TiIr3O8 (space group C2/m) (at 10 GPa) was studied in PBEsol, where its calculated band gap equals 0.00 eV.